Computed values

We ran HISS + one-dimensional multiphonon theory with HSE06 coupling on the F-Ge pair (F_i–Ge_Si) in diamond cubic elemental silicon (M_tot = 1 μ_B at q = 0, M_tot = 0 μ_B at q = -1, metastable state at q = -1) (remark: one charge is never the lowest (negative U); it has rearranged away from the named sites; the pair isn't bound at some charges; one charge would lose its carrier to a band; such values missed their lab check badly, and real capture can be far faster) and found that its direct multiphonon capture cross-section at 300 K (electron capture at charge 0) is 1.8e-16 cm². We ran HISS + one-dimensional multiphonon theory with HSE06 coupling on an O monovacancy (V_O) in theta-aluminium oxide (on O bonded to 3 Al at 1.83 Å on average, magnetization 0 μB per cell at charge +2 and 1 μB per cell at charge +1) (remark: one charge is never the lowest (negative U); one vibration describes it poorly; depends on where the coupling is taken; such values missed their lab check badly, and real capture can be far faster) and found that its direct multiphonon capture cross-section at 300 K (electron capture at charge +2) is 2.9e-15 cm². We ran DD-r2SCAN + one-dimensional multiphonon theory with HSE06 coupling on the S-F pair (S_N–F_N) in wurtzite gallium(III) nitride (M_tot = 0 μ_B at q = +3, M_tot = 1 μ_B at q = +2, metastable state at q = +3) (remark: one charge is never the lowest (negative U); the pair isn't bound at some charges; one vibration describes it poorly; the repulsion is overstated; such values missed their lab check badly, and real capture can be far faster) and found that its direct multiphonon capture cross-section at 300 K (hole capture at charge +2) is 1.8e-21 cm². We ran HSE06 + one-dimensional multiphonon theory on the H-Si pair (H_i–Si_C) in 4H-carborundum in P63mc, #186 (at the h site of C, total magnetic moment 1 μ_B for q = 0 and 0 μ_B for q = -1, metastable configuration for q = -1) (remark: one charge is never the lowest (negative U); such values missed their lab check badly, and real capture can be far faster) and found that its direct multiphonon capture cross-section at 300 K (electron capture at charge 0) is 7.9e-16 cm², its direct multiphonon capture cross-section at 150 K (electron capture at charge 0) is 1e-15 cm², its direct multiphonon capture cross-section at 450 K (electron capture at charge 0) is 7.8e-16 cm², its direct multiphonon capture coefficient at 300 K (electron capture at charge 0) is 1.6e-08 cm³/s and its activation energy of the capture cross-section near 300 K (electron capture at charge 0) is 0.00 eV. We ran HISS + one-dimensional multiphonon theory with HSE06 coupling on Zr on Ga's site next to a vacancy of Ga in beta-Ga2O3 in C2/m (on the Ga site with 4 O neighbours at a mean 1.84 Å and the Ga site with 4 O neighbours at a mean 1.84 Å, net spin 2 μB at charge +2 and 1 μB at charge +1) (remark: the same atoms are lower as another defect; one charge is never the lowest (negative U); the pair isn't bound at some charges; the carrier changes its orbital on the way; one vibration describes it poorly; other routes probably dominate; such values missed their lab check badly, and real capture can be far faster) and found that its direct multiphonon capture cross-section at 300 K (electron capture at charge +2) is 8e-18 cm². When the H-C pair (H_i–C_O) in hafnium zirconate in Pc, #7 (O site, CN = 2 Hf + 2 Zr, ⟨d⟩ = 2.19 Å, M = 1 μB (q = 0) and 0 μB (q = -1), metastable geometry for q = 0) is calculated with DD-r2SCAN + one-dimensional multiphonon theory with HSE06 coupling (remark: one charge is never the lowest (negative U); the host also self-traps holes; from an extrapolated curve; other routes probably dominate; such values missed their lab check badly, and real capture can be far faster), the direct multiphonon capture cross-section at 300 K (hole capture at charge -1) is 6.4e-22 cm². We ran r2SCAN + one-dimensional multiphonon theory with HSE06 coupling on the La-C pair (La_Hf–C_O) in monoclinic hafnium dioxide in P21/c, #14 (on O bonded to 4 Hf at 2.20 Å on average, magnetization 1 μB per cell at charge 0 and 0 μB per cell at charge -1) (remark: the host also self-traps holes; other routes probably dominate; such values missed their lab check badly, and real capture can be far faster) and found that its direct multiphonon capture cross-section at 300 K (hole capture at charge -1) is 1.2e-19 cm².